Simulation summary

Compound, Case, Theory, Remark, "Effective coordination number (ECoN) of cation layer 1, counted from the surface (average of the two surfaces)", "Effective coordination number (ECoN) of cation layer 2, counted from the surface (average of the two surfaces)", "Effective coordination number (ECoN) of cation layer 3, counted from the surface (average of the two surfaces)"
vacuum-separated Hf₀.₅Zr₀.₅O₂ (111) slab containing 5 cation layers and constructed from the monoclinic structure (space group P21/c), "alternately stacked Hf and Zr planes, 2 F replacing one O at a coverage of 4 substitution(s) per 49 Å² cell on each face", r2SCAN+rVV10, not checked against measurements, 6.25, 6.7, 6.7